At the GGA-PBE level, a (10-11)-oriented surface of Th-Cu compound ThCu2 (space group P6/mmm) shows a work function Φ of 3.47 eV.
At the GGA-PBE level, osmium monoboride (10-11) (space group P6_3/mmc) shows a work function Φ of 5.00 eV.
According to r²SCAN, a (001)-oriented surface of praseodymium silver germanide (PrAg2Ge2) (space group I4/mmm) has a work function Φ of 3.82 eV.
At the r²SCAN+rVV10 level, a (001)-oriented surface of zirconium rhodium germanide (ZrRhGe) (space group Pnma) shows a work function Φ of 4.46 eV.
According to r²SCAN, a (001)-oriented surface of barium ruthenium phosphide (BaRu2P2) (space group I4/mmm) has a work function Φ of 1.50 eV.
According to GGA-PBE, a (11-20)-oriented surface of niobium sulfide (Nb3S4) (space group P6_3/m) has a work function Φ of 4.63 eV.
According to r²SCAN, ditantalum silicide (101) (space group I4/mcm) has a work function Φ of 3.98 eV.
According to r²SCAN, a (110)-oriented surface of lanthanum nickel hydride (LaNiH4) (space group Cmcm) (spin-restricted) has a work function Φ of 3.68 eV.
At the GGA-PBE level, a (110)-oriented surface of La-Y compound LaY3 (space group Pm-3m) shows a work function Φ of 3.05 eV.
At the r²SCAN level, the (001) surface of KPt2P (space group P4/nmm) shows a work function Φ of 1.62 eV.
According to r²SCAN, the (001) surface of LaRu2Si2 (space group I4/mmm) has a work function Φ of 1.99 eV.
According to r²SCAN, the (103) surface of AcInGe (space group Imma) has a work function Φ of 3.81 eV.